DFT results

* vitreous MgAl2O4, one Ar atom: rev-vdW-DF2 on r2SCAN+rVV10 geometries (remark: not checked against measurements; a learned potential made the glass; in some cells a lower path may be missing) 5-cell median of the bottleneck energy on the easiest permeation path through the glass, relative to the permeant in vacuum 4.44 eV, overall diffusion barrier along the optimal minimum-energy path (MEP) through the glass, referenced to the lowest-energy site (5-cell median) 3.29 eV
* hydroxylated monoclinic ZrO2(-111), with 4.5 bridging OH per nm², surface Zr atom (bonded to 6 O, and to C of the adsorbate; 1.2 Å below the adsorbate-free surface's top heavy atom) beside intact adsorbed 1,3-dimethylimidazol-2-ylidene, coverage 0.75 per nm²: r2SCAN ΔSCF on r2SCAN+rVV10 geometries (remark: its lab check passed, but had no case like this; its calibration, in a metal, may not carry over; a bond of the surface opens; less sure for a transition metal in a compound) Zr 3d5/2 BE (vs. E_vac of the adsorbate-free surface, one-point calibration to experiment) 186.22 eV
* elemental silver (Ag) (Fm-3m, No. 225), C in an interstitial position, energetically favored site, carbon surrounded by 6 Ag, supplied by CH4 decomposition giving off H2: r2SCAN+rVV10 on rescaled r2SCAN geometries (remark: the same calculation in r2SCAN missed its lab check on heats of solution) heat of solution without zero-point correction 5.32 eV, heat of solution with the ZPE correction calculated in r2SCAN 4.73 eV
* bare Al(111) surface, band of the Mo-Cl stretch of Cl bonded to Mo (one mode per cell) at the reacting site after the step MoO2Cl2 → MoOCl2* + O*, computational cell 1.1 nm² in area: rev-vdW-DF2 (remark: not checked against measurements; the product may have lower forms) IR intensity per cell with the field normal to the surface 4.0 km/mol
* amorphous InGaZnO4 of low density (5.24 g/cm³), O atom (bonded to 1 In, 1 Ga and 1 Zn; 3.35 Å from the defect) at an O vacancy with one H 2.5 Å away (charge -1; as H on metal; the missing O was bonded to 2 In and 2 Zn; the metals nearest to the vacant site are In at 1.7 Å, Zn at 1.8 Å, In at 2.1 Å, Zn at 2.3 Å and Ga at 3.4 Å): r²SCAN (remark: not checked against measurements; a learned potential made the glass; it may ionize in a larger cell; metals trap two of the electrons, and in HSE06 such forms are almost never as stable as charge +1; without the cell's charged background, about 0.2 eV higher per unit of positive charge; with the core hole its sign may differ) initial-state contribution to the O 1s binding energy shift from the average over O atoms in the defect-free film -0.48 eV, O 1s binding energy shift in the initial-state approximation, relative to the same atom without the defect -0.07 eV
* monoclinic HfO2(001) sandwiched between TaN(001) electrodes, Cl on O's site (2.2 Å into the monoclinic HfO2(001) from the electrode's outer plane; nearest its centre are Cl at 0.0 Å, Ta at 2.5 Å and Hf at 2.5 Å) in a stack: PBEsol on r2SCAN geometries (remark: atoms' shifts narrowly missed their lab check; one small model of the interface; the stack has a lower, rebuilt form) defect-induced O 1s core-level binding-energy shift without final-state effects, for an individual atom 2.9 Å from the defect centre 0.03 eV, defect-induced N 1s core-level binding-energy shift without final-state effects, for an individual atom 2.9 Å from the defect centre 0.16 eV, defect-induced ΔE_B(O 1s) (initial state, one atom 3.1 Å from the defect center, lower of 2 distinct values there) 0.14 eV, defect-induced O 1s core-level binding energy shift (initial-state approximation, single atom at 3.1 Å from the defect centre, higher-valued of 2 groups there) 0.44 eV, defect-induced Hf 4f core-level binding-energy shift without final-state effects, for an individual atom 3.2 Å from the defect centre -0.08 eV, defect-induced N 1s core-level binding-energy shift without final-state effects, for an individual atom 3.4 Å from the defect centre 0.07 eV
* theta-aluminum oxide (C2/m, No. 12), interstitial Ni diffusion, path: the lowest for long-range travel along one line, charge +2: HSE06 (remark: not checked against measurements) migration barrier 0.54 eV
* gaseous Mn(C14H23)2 (C14H23 has SMILES CC(C)c1cc(C(C)C)c(C(C)C)[cH-]1), derived from the crystal (space group P-1, 1 formula unit per primitive cell): rev-vdW-DF2 lowest ω_harm 23 cm-1
* titanium monocarbide (TiC) (Fm-3m, No. 225), V_C–P complex, phosphorus with 6 Ti in its first coordination shell: r²SCAN minimum P-Ti distance 2.30 Å, P–vacancy distance (vacancy on the nearest ideal C site) 0.00 Å
* added oxygen atom in amorphous Mo36Si18N46, in one cell, at the highest saddle of the easiest endless path, with nearby atoms Si 1.61, Mo 1.89, N 2.22 Å away: r²SCAN (remark: a learned potential made the glass) Bader atomic charge q(O) -1.36 e, approximate partial atomic volume of oxygen 12.4 Å^3, change in total magnetic moment of the supercell when O is added -0.32 μ_B, largest shift in a host atom's position (one silicon atom) 0.39 Å
* monoclinic hafnia, Br at the O position, charge 0, spin 1/2, on the O site with 3 Hf at a mean 2.08 Å, about C1 symmetry, nucleus: Hf with 7 O at 2.04 to 2.28 Å, 3.05 Å from the atom with the most spin: PBEsol on HSE06 geometries (remark: hardly checked against measurements for such a metal; the orbital term is left out, and may be large; the isotropic part lacks core polarization) ¹⁷⁷Hf Fermi contact hyperfine interaction -11.9 MHz, ¹⁷⁷Hf dipolar HFC A_dip (A∥ = A_iso + 2A_dip) 5.95 MHz
* a regular Ge-Ge bond with added NH near the interface of nitrided GeO2 on Ge(001), 1.1 Å into the Ge from interface 2: TASK (remark: one site in one model; a metastable level in HSE06; a lower structure may be missing; a nearby site is lower; a lower state of another sort isn't counted; its rebonding leaves an atom further out short of a bond; the same calculation in HSE06 missed its lab check) thermodynamic charge-state transition energy (+2/+1) from the top of the germanium valence band 0.01 eV